Computed values

- beta-Ga$_{2}$O$_{3}$ (No. 12), Au-on-Ga substitution (AuGa), charge -2, on the Ga site with 6 O at 1.94 to 2.07 Å, atom: O with 2 Ga at 1.79 Å, 2.0 Å from the defect: DFT-r2SCAN QTAIM atomic charge of O in the ground state -1.26 e, O Bader charge variation ΔQ with respect to the perfect lattice 0.04 e
- dried amorphous SiO$_{2}$ surface with strained, exposed Si and a free OH density of 1.4 nm⁻², surface O atom (bonded to H and Si, and to Al of the adsorbate; level with the adsorbate-free surface's top heavy atom) beside intact adsorbed AlEt3, surface concentration Γ = 0.69 nm⁻²: r2SCAN on r2SCAN+rVV10 geometries (remark: one small patch, and a learned potential made the glass; the surface is metastable, as it has a lower form; at best metastable, as a reacted form is lower) atoms-in-molecules (AIM) charge on O in the ground state -1.50 e, final-state partial charge on O from Bader analysis, including the charge of the core hole -1.06 e
- C-type Sc$_{2}$O$_{3}$, F-on-O substitution complexed with a F-on-O substitution (FO–FO), net charge -2 e: DFT-r2SCAN (remark: leaves out electrons in basins with no nucleus) Q_O (Bader, single atom at r = 2.9 Å from the defect centre) -1.35 e, Q_O (Bader, single atom at r = 3.0 Å from the defect centre) -1.39 e, Q_Sc (Bader, single atom at r = 3.1 Å from the defect centre) 1.83 e, Q_O (Bader, single atom at r = 3.2 Å from the defect centre) -1.40 e, Q_Sc (Bader, single atom at r = 3.6 Å from the defect centre) 2.08 e, Q_Sc (Bader, single atom at r = 3.9 Å from the defect centre) 1.40 e
- hydroxylated monoclinic ZrO$_{2}$(-111) surface (4.5 bridging OH/nm²), O atom (bonded to O and 3 Zr of the surface) of adsorbed atomic O, surface concentration Γ = 0.75 nm⁻²: r2SCAN on r2SCAN+rVV10 geometries (remark: a bond of the surface opens) atoms-in-molecules (AIM) charge on O in the ground state -0.74 e
- hydroxylated hexagonal La2O3(0001), with 10.0 OH per nm², surface O atom (bonded to 3 La, and to Zr of the adsorbate; 0.9 Å below the adsorbate-free surface's top heavy atom) beside the adsorbed product of the step O-H* + ZrCl4 → O-ZrCl3* + HCl, coverage 0.83 per nm²: r2SCAN on r2SCAN+rVV10 geometries (remark: one of several forms of this termination; the surface is metastable, as it has a lower form; the product may have lower forms) atoms-in-molecules (AIM) charge on O in the ground state -1.29 e
- hydroxylated monoclinic HfO$_{2}$(001) surface (7.6 bridging OH/nm²), surface O atom (bonded to Mo of the adsorbate; 4.3 Å above the adsorbate-free surface's top heavy atom) beside reacted MoF6 (split into F5MoO (with O from the slab, on Hf) and F (on Hf)), surface concentration Γ = 0.95 nm⁻²: r2SCAN on r2SCAN+rVV10 geometries (remark: other products may be lower) atoms-in-molecules (AIM) charge on O in the ground state -0.70 e
- alpha-Al2O3 (R-3c), La on Al's site next to interstitial O, charge -2: DFT-r2SCAN Q_O (Bader, single atom at r = 1.2 Å from the defect centre) -1.59 e, average net Bader charge of 2 oxygen atoms at a distance of 1.6 Å from the defect centre -1.65 e, average net Bader charge of 2 aluminum atoms at a distance of 1.6 Å from the defect centre 2.50 e, Q_Al (Bader, single atom at r = 1.9 Å from the defect centre) 2.51 e, Q_Al (Bader, single atom at r = 2.4 Å from the defect centre) 2.51 e, Q_O (Bader, single atom at r = 2.7 Å from the defect centre) -1.67 e
- H/Ru(0001) (1 ML, fcc hollow), O atom (in a molecule with no bond to the surface; bonded to C and Hf; O-C 1.39 Å, O-Hf 1.93 Å; one of 3 alike) of intact adsorbed Hf(OMe)4, surface concentration Γ = 0.99 nm⁻²: r2SCAN on r2SCAN+rVV10 geometries (remark: the hole is probably overscreened in this small cell) final-state partial charge on O from Bader analysis, including the charge of the core hole -0.71 e, increase in the adsorbate's Bader electron population with the core hole (an overestimate of the charge transfer) 0.22
- hydroxylated anatase TiO2(001), with 4.7 terminal OH per nm², surface O atom (bonded to Ti; accepting an H bond from N, accepting an H bond from O; 0.2 Å below the adsorbate-free surface's top heavy atom) beside reacted NEt3 (turned into C6H16N (with H from the slab, with no bond to the surface)), coverage 0.78 per nm²: r2SCAN on r2SCAN+rVV10 geometries (remark: the real surface's full reconstruction is left out; other products may be lower) atoms-in-molecules (AIM) charge on O in the ground state -1.09 e, final-state partial charge on O from Bader analysis, including the charge of the core hole -0.69 e
- GaN(0001), with OH on three in four of the top Ga atoms and H2O on the rest, surface O atom (bonded to 2 H and Ga; donating 2 H bonds to O; 0.1 Å below the adsorbate-free surface's top heavy atom) beside the adsorbed product of the step O-H* + Si2Cl6 → O-Si(SiCl3)Cl2* + HCl (SiCl3 = trichlorosilyl), coverage 0.95 per nm²: r2SCAN on r2SCAN+rVV10 geometries (remark: the slab has an unscreened polarization field; the surface is metastable, as it has a lower form; the product may have lower forms) atoms-in-molecules (AIM) charge on O in the ground state -1.33 e, final-state partial charge on O from Bader analysis, including the charge of the core hole -0.85 e
- HfZrO4 (Pc), La on Zr's site next to Ta on Hf's site, polar orthorhombic phase, Hf and Zr in alternate (001) planes, charge 0: DFT-r2SCAN Q_O (Bader, single atom at r = 0.9 Å from the defect centre) -1.26 e, Q_O (Bader, single atom at r = 2.1 Å from the defect centre) -1.26 e, Q_O (Bader, single atom at r = 2.2 Å from the defect centre) -1.30 e, Q_O (Bader, single atom at r = 2.6 Å from the defect centre) -1.31 e, Q_O (Bader, single atom at r = 2.7 Å from the defect centre) -1.30 e, Q_O (Bader, single atom at r = 2.9 Å from the defect centre) -1.33 e
- AlN(10-10), with one F on each top Al and one H on each top N, O atom (bonded to Mo; one of 2 alike) of intact adsorbed MoO2Cl2, surface concentration Γ = 1.08 nm⁻²: r2SCAN on r2SCAN+rVV10 geometries atoms-in-molecules (AIM) charge on O in the ground state -0.70 e, final-state partial charge on O from Bader analysis, including the charge of the core hole -0.45 e, increase in the adsorbate's Bader electron population with the core hole (an overestimate of the charge transfer) 0.12
- HfSiO$_{4}$ (No. 141), P-on-Si substitution complexed with a P-on-Si substitution (PSi–PSi), net charge 0 e: DFT-r2SCAN Q_O (Bader, single atom at r = 3.2 Å from the defect centre) -1.46 e, Q_Si (Bader, single atom at r = 3.5 Å from the defect centre) 3.14 e, Q_Hf (Bader, single atom at r = 3.6 Å from the defect centre) 2.71 e, Q_O (Bader, single atom at r = 3.7 Å from the defect centre) -1.44 e, Q_Hf (Bader, single atom at r = 3.9 Å from the defect centre) 2.69 e, average net Bader charge of 2 oxygen atoms at a distance of 4.0 Å from the defect centre -1.48 e
- tetragonal SrTiO3 (I4/mcm), Os on Ti's site, charge +4, atom: O with 1 Os at 1.86 Å, 1 Ti at 2.19 Å and 4 Sr at 2.78 to 2.92 Å, 1.9 Å from the defect: DFT-r2SCAN QTAIM atomic charge of O in the ground state -1.05 e
- cubic Y2O3 (Ia-3), Hf on Y's site next to interstitial H, charge 0, on the Y site with 6 O at 2.28 Å: DFT-r2SCAN Q_O (Bader, single atom at r = 0.9 Å from the defect centre) -1.42 e, Q_Y (Bader, single atom at r = 2.0 Å from the defect centre) 2.20 e, Q_O (Bader, single atom at r = 2.4 Å from the defect centre) -1.44 e, Q_Y (Bader, single atom at r = 2.5 Å from the defect centre) 2.20 e, average net Bader charge of 3 oxygen atoms at a distance of 2.8 Å from the defect centre -1.45 e, Q_O (Bader, single atom at r = 3.3 Å from the defect centre) -1.44 e
- hydroxylated wurtzite ZnO(0001), with 5.6 bridging OH per nm², O atom (bonded to C, and to Zn of the surface; accepting an H bond from O; one of 2 alike) of intact adsorbed CO2, coverage 0.92 per nm²: r2SCAN on r2SCAN+rVV10 geometries (remark: the slab has an unscreened polarization field; a bond of the surface opens) atoms-in-molecules (AIM) charge on O in the ground state -1.26 e, final-state partial charge on O from Bader analysis, including the charge of the core hole -0.72 e, increase in the adsorbate's Bader electron population with the core hole (an overestimate of the charge transfer) 0.37